* H2O_ads + O_ads → 2 OH_ads on the (111) surface of molybdenum: harmonic transition-state theory on optB88-vdW//rev-vdW-DF2 (remark: the same calculation in rev-vdW-DF2 missed its lab check on barriers) log10 of the reverse rate constant in s⁻¹ at 300 °C, per site at unit coverages 9.1
* surface reaction CH3I(a) → CH3(a) + I(a) on the Si termination of hexagonal MoSi2(10-11): harmonic transition-state theory on optB88-vdW//rev-vdW-DF2 (remark: the same calculation in rev-vdW-DF2 missed its lab check on barriers; the surface itself rearranges) log10 of the reverse rate constant in s⁻¹ at 300 °C, per site at unit coverages -7.2
* reaction hfac* + HI* → Hhfac* + I* on Ru(0001), Hhfac: hexafluoroacetylacetone (enol), hfac: hexafluoroacetylacetonate: harmonic transition-state theory on RPBE//rev-vdW-DF2 log10 of the reverse rate constant in s⁻¹ at 300 °C, per site at unit coverages -2.1
* the reaction Ti(cyclo[CCHCHCHCH])(CH3)2(Cp)* → Ti(CH3)2(Cp)* + cyclo[CCHCHCHCH]* on Si-terminated C54-TiSi2(111): harmonic transition-state theory on optB88-vdW//rev-vdW-DF2 (remark: the same calculation in rev-vdW-DF2 missed its lab check on barriers; the surface itself rearranges; the path may rise further; only an estimate, as no saddle converged) log10 of the reverse rate constant in s⁻¹ at 300 °C, per site at unit coverages 8.5
* conversion of Al(N(CH3)2)3* and TiI4* to Al(N(CH3)2)3I* and TiI3* on aluminum-terminated γ-TiAl(110): harmonic transition-state theory on r2SCAN+rVV10//rev-vdW-DF2 (remark: the same calculation in rev-vdW-DF2 missed its lab check on barriers; the energy of spin polarization is rev-vdW-DF2's; the program warned about an electronic state; close to its periodic image, so may depend on the cell's size; the slab's lower magnetic state isn't used) log10 of the reverse rate constant in s⁻¹ at 300 °C, per site at unit coverages 2.2